Computed values

| crystal | space group | case | method | remark | result |
|---|---|---|---|---|---|
| Cs3TeO3F3 | R3 | N substituting for O, 1 in 9 | r2SCAN+D3(BJ)-ATM | - | net spin magnetic moment per cell 1 Bohr magnetons; maximum local spin moment 0.715 Bohr magnetons |
| RbK2Mn2F7 | I4/mmm | Fe substituting for Mn, 1 in 4 | r2SCAN | not the ground state | net spin magnetic moment per cell 19 Bohr magnetons; maximum local spin moment 4.402 Bohr magnetons |
| Mg₁₄MnGa intermetallic | P6̄m2, no. 187 | neutral Ga on the Mg site (next to 1 Ga, 10 Mg and 1 Mn), supercell of 48 atoms | LDA | doubtful | net spin magnetic moment per cell 10.43 Bohr magnetons |
| In₃GaSeS₃ | Pm, no. 6 | neutral In vacancy defect (next to 1 In, 2 S and 1 Se), supercell of 32 atoms | r2SCAN | - | net spin magnetic moment per cell 1 Bohr magnetons; maximum local spin moment 0.492 Bohr magnetons |
| Ag₄CdGe₂S₇ | Cc, no. 9 | substitutional P on the S site (site 2 of 7), on 1 of 14 sublattice sites | r2SCAN+D3(BJ)-ATM | - | net spin magnetic moment per cell 1 Bohr magnetons; maximum local spin moment 0.297 Bohr magnetons |
| Fe₃Se₄ (triiron tetraselenide) | R3̄, no. 148 | substitutional P on the Se site (4-fold site), on 1 of 16 sublattice sites | PBEsol | - | net spin magnetic moment per cell 15.71 Bohr magnetons; maximum local spin moment 1.507 Bohr magnetons |
| Cs₂SnBrI₃ | Immm, no. 71 | neutral Sn vacancy defect, supercell of 35 atoms | PBEsol | doubtful | net spin magnetic moment per cell 0.348 Bohr magnetons; maximum local spin moment 0.039 Bohr magnetons |
| ordered W₀.₂₅Mo₀.₇₅Se₂ | P6̄m2, no. 187 | substitutional Sc on the W site, on 1 of 4 sublattice sites | LDA | doubtful | net spin magnetic moment per cell 0.000 Bohr magnetons; maximum local spin moment 0.000 Bohr magnetons |
| PbN₃Cl | P2₁/m, no. 11 | substitutional S on the Cl site, on 1 of 6 sublattice sites | r2SCAN | doubtful: the moment doesn't fit the electron count, so bands are partly filled on this k-mesh | net spin magnetic moment per cell 0.751 Bohr magnetons; maximum local spin moment 0.248 Bohr magnetons |
| scandium manganese sulfide Sc₂MnS₄ | C2/m, no. 12 | substitutional Cl on the S site (4-fold site), on 1 of 16 sublattice sites | HSE06 | doubtful | net spin magnetic moment per cell 0.250 Bohr magnetons; maximum local spin moment 4.458 Bohr magnetons |
| LuF₃ (lutetium fluoride) | Pm3̄m, no. 221 | neutral interstitial H atom, supercell of 32 atoms | r2SCAN | - | net spin magnetic moment per cell 1 Bohr magnetons |
| CdAl4P4Se | R3m | neutral Al vacancy (site 4 of 4), 40-atom cell | SOGGA | - | net spin magnetic moment per cell 1 Bohr magnetons; maximum local spin moment 0.120 Bohr magnetons |
| chalcopyrite magnesium silicon phosphide | - | substitutional Pd on the Si site, on 1 of 16 sublattice sites | ωB97X | - | net spin magnetic moment per cell 2 Bohr magnetons; maximum local spin moment 0.469 Bohr magnetons |
| BaZrO₃ (barium zirconate) | I4/mcm, no. 140 | substitutional Sr on the Zr site, on 1 of 8 sublattice sites | r2SCAN | - | net spin magnetic moment per cell 2 Bohr magnetons; maximum local spin moment 0.227 Bohr magnetons |
| LaInF6 | Fm-3m | O substituting for F, 1 in 24 | PBEsol | - | net spin magnetic moment per cell 1 Bohr magnetons; maximum local spin moment 0.857 Bohr magnetons |
| PdSiS₃ | C2/m, no. 12 | substitutional Au on the Pd site, on 1 of 6 sublattice sites | LDA | doubtful | net spin magnetic moment per cell 0.204 Bohr magnetons; maximum local spin moment 0.057 Bohr magnetons |